First-principles data

[rev-vdW-DF2] CH₂CHC* → CHCHC* + H* on Ir(111) (remark: not checked against measurements): reaction energy E_rxn, non-interacting separate adsorbates = 0.11 eV
[DFT-r2SCAN] baddeleyite-type hafnium dioxide, Sr atom occupying a Hf lattice site (Sr_Hf), net spin 0 μB at charge 0 and 1 μB at charge -1, in a metastable form at charge 0 (remark: one charge is never the lowest (negative U); such energies were too low in their lab check): vertical emission energy for radiative electron capture at charge state 0 = 0.47 eV
[LAK + Boltzmann transport with a constant mean free path] Ga₇Co₂Mg₃ (space group C2/c), r2SCAN structure, axes a < c < b (remark: the same calculation in r2SCAN missed its lab check; so anisotropic that a polycrystal's value can lie far from the mean): 1/(e·abs(mean RH)) at 295 K = 4.09 ×10²² cm⁻³, μH(295 K) per nm of mean free path = 0.717 cm²/Vs
[ωB97M-V//PBE0-D3(BJ) in PySCF] gas-phase reaction Si(iPr)F3 → SiHF3 + propene (remark: not checked against measurements): ΔH^‡(298 K), single step = 346.7 kJ/mol
[LC-ωPBE-D3(BJ)/SMD//B3LYP-D4] H₂O₂-mediated Ga–O bond scission in the Ga₂O₃ model cluster GaF₂(H₂O)-OGa(OH)₂(H₂O) in water without cleavage of the etchant's O–O bond, 3 further explicit waters, etchant at 1 mol/L, a path on which the metal first binds the new group (remark: this method missed its lab check; the change with temperature is unreliable; the metal has fewer neighbors than in many solids, so may react far more easily than its film; the metal may hold too few waters; ωB97M-V's barriers on metals are below measured ones; forms with a further bridge, which can be much lower, were left out): common logarithm of the transition-state theory (TST) rate per bond per second in 1 molar etchant at 80 °C = 4.9
[DFT-r2SCAN] Au₂Y (space group I4/mmm) (remark: not checked against measurements): e-ph coupling constant = 0.221, transport e-ph coupling strength in the a direction, λtr,a = 0.245, transport electron-phonon coupling constant λtr along c = 0.204, ω_log = 9.47 meV
[harmonic transition-state theory on optB88-vdW//rev-vdW-DF2] the reaction N2* → 2 N* on Rh(111) precovered with 9.9 O per nm², 1.01 nm² cell (remark: the same calculation in rev-vdW-DF2 missed its lab check on clean surfaces' barriers; the barrier may be too high, as the path starts above the reactants' lowest state; the layer rearranges into a higher form than its reference, and a lower one may exist; the search may have missed a lower arrangement of the layer): log10 kf(200 °C) in s⁻¹ = -32.6, log10 kf(300 °C) in s⁻¹ = -25.3, log10 kf(400 °C) in s⁻¹ = -20.2, common logarithm of the reaction probability per surface collision from the gas phase at 300 °C, layer blocking not included = -36.9
[r2SCAN-D4//ωB97X-D3(BJ)] gaseous Ge(hmds), name: (bis(trimethylsilyl)amido)germanium (remark: not checked against measurements): vertical ionization potential = 6.15 eV, adiabatic ionization potential = 5.72 eV, vertical EA = 0.60 eV, adiabatic electron affinity = 0.96 eV, VDE (anion) = 1.23 eV
[LAK + defect scattering theory] WSi2 (space group I4/mmm), off-center N on Si's site (remark: not checked against measurements; only the initial slope, as a whole at.% may add far less; may not be converged with the cell's size): Tr(Δρ0)/(3c) (c → 0) = 22.3 μΩ cm per at.%
[RPBE on rescaled r2SCAN geometries] aluminium (Al) (space group Fm3̄m), pair of hydrogen interstitials, 108-site supercell (remark: not checked against measurements; takes r2SCAN's k-mesh correction, which is too large for this functional; only an order of magnitude, with no vibrational entropy): log10 of the equilibrium association constant K = [XY]/([X][Y]) in dilute solution at 100 °C (pair and free-solute concentrations per host atom) = 1.0, log10 of the equilibrium association constant K = [XY]/([X][Y]) in dilute solution at 400 °C (pair and free-solute concentrations per host atom) = 0.6
[r2SCAN+rVV10] a 5-atom Rh cluster on a free monolayer of MoS2, with one top S in 16 missing, lowest heaped or upright form: smallest Rh-Rh separation within the cluster = 2.41 Å, minimum distance to surface S atoms = 2.21 Å, overall charge state of the cluster from Bader charge analysis = 0.26 e, net spin magnetization of the cluster by Hirshfeld partitioning = 2.5 Bohr magnetons, energy to detach the cluster from the support with its shape held frozen (positive if bound) = 9.07 eV
[r2SCAN with HSE06 band edges] monoclinic ZrO2 (space group P21/c), Ag on Zr's site, with the pure elements as reservoirs (remark: not checked against measurements): formation energy for EF in the middle of the band gap = 11.38 eV, lowest-formation-energy charge state at midgap = -2 e